Computed values

1. diamond cubic Si [Fd-3m], As on Si's site next to C on Si's site: HSE06 (remark: shallow levels aren't counted) highest stable charge 1 e, lowest stable charge -1 e